DFT results

Calculations on Y2Ag2Se3S (Cm) (at 300 K) with DFT (r2SCAN) yield a lattice contribution to the thermal conductivity parallel to a of 1.5 W/m-K, a lattice thermal conductivity along the b axis of 1.5 W/m-K and a lattice thermal conductivity along [001] of 1.4 W/m-K.

With DFT (r2SCAN), we obtain for tetragonal PrCuAl3 (I4mm) a root-mean-square displacement of praseodymium along the c axis at 298 K of 0.080 Å, a root-mean-square displacement of praseodymium perpendicular to the c axis at 298 K of 0.069 Å, a root-mean-square displacement of copper along the c axis at 298 K of 0.085 Å, a root-mean-square displacement of copper perpendicular to the c axis at 298 K of 0.087 Å, a root-mean-square displacement of aluminum along the c axis at 298 K of 0.085 Å and a root-mean-square displacement of aluminum perpendicular to the c axis at 298 K of 0.085 Å.

Calculations on p-type transport in monoclinic CsAu(NH3) (C2/c) with r2SCAN with spin–orbit coupling (remark: The undoped crystal's own electrons and holes change the coefficient by 10 μV/K or more up to 10¹⁸ per cm³ at 900 K, and the second set's often at heavier doping and lower temperature too. Those values hang on the gap, and on giving electrons and holes the same relaxation time. r2SCAN usually makes a gap too narrow. HSE06 gives these bands a gap of 1.08 eV) yield a thermopower at 300 K for a doping level of 1e+18 cm⁻³ of 522 uV/K, a thermopower at 300 K for a doping level of 1e+19 cm⁻³ of 324 uV/K, a thermopower at 300 K for a doping level of 1e+20 cm⁻³ of 130 uV/K and a thermopower at 300 K for a doping level of 1e+21 cm⁻³ of 25 uV/K.

Calculations on B2 ScIr (Pm-3m) with PBEsol with spin–orbit coupling yield an electron-phonon coupling strength of 0.04, a share of the total EPC constant due to the three lowest-frequency phonon branches of 60 %, a critical temperature for superconductivity of 0.00 K, an anisotropic superconducting transition temperature of 0.00 K, a phonon-enhanced Sommerfeld coefficient of 0.89 mJ/(K² mol of formula units) and a sum of the spin-up and spin-down DOS at the Fermi energy of 0.18 per eV per atom.

Calculations on conduction-band electrons in monoclinic YAg3P2S8 (C2/c) with HSE06 with spin–orbit coupling yield a peak τ-scaled power factor σS²/τ at 300 K of 11 ×10¹⁰ W/(m K² s), a peak τ-scaled power factor σS²/τ at 600 K of 21 ×10¹⁰ W/(m K² s) and a peak τ-scaled power factor σS²/τ at 900 K of 24 ×10¹⁰ W/(m K² s).

Calculations on monoclinic CuZn(SO4)2 (P2_1/c) with DFT (r2SCAN) yield an average phonon frequency of the Cu atoms of 193 cm^-1, an average phonon frequency of the Zn atoms of 163 cm^-1, an average phonon frequency of the S atoms of 686 cm^-1 and an average phonon frequency of the O atoms of 522 cm^-1.

With HSE06 with spin–orbit coupling, we obtain for p-type transport in orthorhombic CsCuS4 (P2_12_12_1) (remark: The holes are so heavy that they may hop rather than move in bands, which the calculation assumes) a thermopower at 300 K for a doping level of 1e+18 cm⁻³ of 732 uV/K, a thermopower at 300 K for a doping level of 1e+19 cm⁻³ of 534 uV/K, a thermopower at 300 K for a doping level of 1e+20 cm⁻³ of 337 uV/K and a thermopower at 300 K for a doping level of 1e+21 cm⁻³ of 147 uV/K.

Calculations on hexagonal Sc2AsSe (P6_3/mmc) with DFT (r2SCAN) yield a Drude plasma frequency of 3.6 eV, a v_F,rms of 0.44 ×10⁶ m/s, a logarithmic average phonon frequency ω_log of 22 meV, a ħω̄_2 of 25 meV, a product λ⟨ω²⟩ of electron-phonon coupling strength and mean-square phonon energy of 170 meV² and a λ-weighted median phonon energy of 25 meV.

With r2SCAN with spin–orbit coupling, we obtain for holes in Zn5SeS4 (P3m1) a thermopower at 300 K for a doping level of 1e+18 cm⁻³ of 384 uV/K, a thermopower at 300 K for a doping level of 1e+19 cm⁻³ of 192 uV/K, a thermopower at 300 K for a doping level of 1e+20 cm⁻³ of 79 uV/K and a thermopower at 300 K for a doping level of 1e+21 cm⁻³ of 26 uV/K.

With HSE06 with spin–orbit coupling, we obtain for p-type transport in monoclinic In2GeSe4 (C2/m) a thermopower at 600 K for a doping level of 1e+18 cm⁻³ of 488 uV/K, a thermopower at 600 K for a doping level of 1e+19 cm⁻³ of 391 uV/K, a thermopower at 600 K for a doping level of 1e+20 cm⁻³ of 206 uV/K and a thermopower at 600 K for a doping level of 1e+21 cm⁻³ of 78 uV/K.

With HSE06 with spin–orbit coupling, we obtain for conduction-band electrons in monoclinic KAu(SO4)2 (C2/c) (remark: The electrons are so heavy that they may hop rather than move in bands, which the calculation assumes) a thermopower at 900 K for a doping level of 1e+18 cm⁻³ of -800 uV/K, a thermopower at 900 K for a doping level of 1e+19 cm⁻³ of -601 uV/K, a thermopower at 900 K for a doping level of 1e+20 cm⁻³ of -402 uV/K and a thermopower at 900 K for a doping level of 1e+21 cm⁻³ of -198 uV/K.

Calculations on monoclinic TbMoO4F (P2_1/c) with DFT (r2SCAN) (remark: without LO-TO splitting) yield a highest phonon wavenumber at q = 0 (without LO–TO splitting) of 994 cm^-1.